Computed values

TiNi2Al (Fm-3m) | DFT-PBEsol | formation energy: -0.64 eV per atom